Computed values

r2SCAN run on Pd14ZnBi (P4/mmm) finished: states at the Fermi level per eV per atom of its element (Pd 4d) = 1.08, states at the Fermi level per eV per atom of its element (Zn 3d) = 0.005, states at the Fermi level per eV per atom of its element (Bi 6s) = 0.10, states at the Fermi level per eV per atom of its element (Bi 6p) = 0.30
r2SCAN run on orthorhombic ZrPdGa (Pnma, #62) finished: formation energy = -0.72 eV per atom
r2SCAN+rVV10 run on tetragonal TlCl2 (I41/a, #88) finished: shear modulus = 4.9 GPa, Young's modulus = 13.5 GPa, Poisson ratio = 0.39, density = 4.99 g/cm³, hydrostatic bulk modulus = 19.7 GPa, universal anisotropy index = 2.1; vs experiment: density 4.64 g/cm³ (scheelite type)
r2SCAN run on orthorhombic YPtGe2 (Cmcm, #63) finished: shear modulus = 32.6 GPa, Young's modulus = 89.3 GPa, Poisson ratio = 0.37, density = 9.10 g/cm³, hydrostatic bulk modulus = 110 GPa, universal anisotropy index = 0.81
r2SCAN+U run on triclinic SrCa7Mn5Ti3O22 (P1, #1) finished: magnetic moment = 0.29 μB per atom
r2SCAN run on HfZrPt6 (P4/mmm) finished: resistivity times mean free path along worst axis = 80.7 ×10⁻¹⁶ Ω m²
r2SCAN+rVV10 run on monoclinic La4AuSe2S (P2/m, #10) (remark: metallic, and in good metals electrons carry most of the heat) finished: bulk over shear modulus = 2.40, longitudinal sound speed = 4.01 km/s, transverse sound speed = 2.07 km/s, mean sound speed = 2.32 km/s, Debye temperature = 228 K, minimum lattice thermal conductivity = 0.49 W/(m K)
r2SCAN+U+rVV10 run on triclinic RbTiBr3 (P-1, #2) finished: electron mass (at 12° from [011]) = 7.7 m_e, electron mass (at 4° from [01−1]) = 9.6 m_e, electron mass (at 12° from the normal to the bc plane) = 35 m_e
r2SCAN+rVV10 run on Ra4CaS5 (R-3m) finished: electron effective mass = 0.47 electron masses
r2SCAN shifted to the HSE06 gap run on orthorhombic NaTaO3 (Pnma, #62) finished: onset of direct absorption at 1 per μm = 4.57 eV, calculated onset above band gap = 0.36 eV, onset of direct absorption at 10 per μm = 4.78 eV, direct absorption at 589 nm = 0.00 per μm, efficiency of an ideal solar cell 0.5 μm thick by direct absorption = 0.0 %
r2SCAN run on trigonal Rb2Zr(AsO4)2 (P-3, #147) finished: field gradient Vzz (Rb) = -3.70 ×10²¹ V/m², field gradient's asymmetry (Rb) = 0.00, quadrupole coupling size (Rb) = 11.9 MHz, highest NQR line (Rb) = 5.97 MHz, field gradient Vzz (Zr) = 0.34 ×10²¹ V/m², field gradient's asymmetry (Zr) = 0.00
r2SCAN run on tetragonal CuAu4Al3 (I4/mmm, #139) (remark: metallic, and in good metals electrons carry most of the heat) finished: bulk over shear modulus = 5.92, longitudinal sound speed = 3.79 km/s, transverse sound speed = 1.41 km/s, mean sound speed = 1.60 km/s, Debye temperature = 190 K, minimum lattice thermal conductivity = 0.59 W/(m K)
r2SCAN+rVV10 run on rhombohedral C8H10CuNS (R3, #146) finished: gap slope with pressure = -85.2 meV/GPa, calculated gap slope with log volume = 1.02 eV, calculated least direct gap slope with log volume = 0.63 eV, hydrostatic bulk modulus = 12.0 GPa
r2SCAN+U run on BiCrTeO6 (P-31c) finished: Curie Weiss temperature = -33 K
HSE06 run on monoclinic KCu(SO4)2 (C2/m, #12) finished: calculated least direct gap = 1.94 eV, calculated band gap with spin-orbit coupling = 1.77 eV
r2SCAN run on YZr2Cu4Si4 (Immm) finished: elastic constant (C44) = 52.6 GPa, elastic constant (C55) = 86.8 GPa, elastic constant (C66) = 118 GPa